Simulation summary

[HSE06 ΔSCF on r2SCAN geometries] low-density amorphous structure of InGaZnO4 at 5.53 grams per cubic centimetre, O atom (neighbours Ga at 1.82 Å (which has 4 O), Zn at 1.99 Å (4 O), In at 2.10 Å (5 O)), quenched structure 2, no defects (remark: not checked against measurements; a learned potential made the glass): O 1s core-level shift (CLS) from the mean O binding energy in the pristine film = -0.58 eV
[PBEsol ΔSCF on r2SCAN+rVV10 geometries] clean monoclinic HfO2(001) surface, O atom (bonded to H and C, and to 2 Hf of the surface; donating an H bond to O) of intact adsorbed EtOH, 0.95 nm⁻² coverage (remark: not checked against measurements; the surface is metastable, as it has a lower form; at best metastable, as a reacted form is lower): core-level O 1s binding-energy shift (relative to O bonded to H and C in gaseous EtOH) = 0.53 eV
[PBEsol ΔSCF on r2SCAN geometries] alpha-quartz silicon(IV) oxide (No. 154), point defect Pt_i, charge 0, atom: O with 2 Si at 1.64 to 1.80 Å and 1 Pt at 2.01 Å, 2.0 Å from the defect (remark: such values missed their lab check): O 1s binding energy shift with respect to the pristine bulk = 0.08 eV
[PBEsol ΔSCF on r2SCAN geometries] TiN(001)/m-HfO2(010)/TiN(001) stack, O atom (bonded to 3 Hf at 2.06 to 2.25 Å and 1 La at 2.38 Å; bonded to the added La; 4.4 Å into the monoclinic HfO2(010) from the electrode's outer plane) at La on Hf's site (2.8 Å into the monoclinic HfO2(010) from the electrode's outer plane) in a stack (remark: atoms' shifts narrowly missed their lab check; one small model of the interface; the stack has a lower, rebuilt form): defect-induced shift in the O 1s binding energy of the same atom = -0.34 eV, O 1s ΔBE, initial-state part (with defect minus without, same atom) = -0.33 eV, final-state (screening) contribution to the O 1s binding energy shift relative to the same atom in the defect-free structure = -0.01 eV
[r2SCAN ΔSCF on r2SCAN+rVV10 geometries] hydroxylated α-Al2O3(0001) (15.3 bridging OH/nm²), O atom (bonded to C and Hf; accepting an H bond from O; one of 3 alike) of intact adsorbed Hf(OMe)4, 0.73 nm⁻² coverage (remark: not checked against measurements): O 1s core-electron binding energy shift (ΔCEBE) relative to O bonded to both C and Hf in gas-phase tetramethoxyhafnium = -1.81 eV, initial-state part of the O 1s shift (relative to O bonded to C and Hf in gaseous Hf(OMe)4) = -0.98 eV, final-state (screening) part of the O 1s shift (relative to O bonded to C and Hf in gaseous Hf(OMe)4) = -0.83 eV
[r2SCAN ΔSCF] amorphous 4:2:3 indium-gallium-zinc oxide, O atom (neighbours Ga at 1.87 Å (which has 4 O), Ga at 1.90 Å (4 O), Zn at 2.10 Å (4 O), In at 2.38 Å (5 O); 2.35 Å from the defect) at interstitial H (charge -1; as H on metal; nearest metals In at 1.9 Å, In at 1.9 Å, Ga at 2.8 Å, Ga at 2.9 Å and In at 3.2 Å) (remark: not checked against measurements; a learned potential made the glass; usually not the lowest form at this charge; without the cell's charged background, about 0.2 eV higher per unit of positive charge): O 1s core-level shift (CLS) from the mean O binding energy in the pristine film = 0.21 eV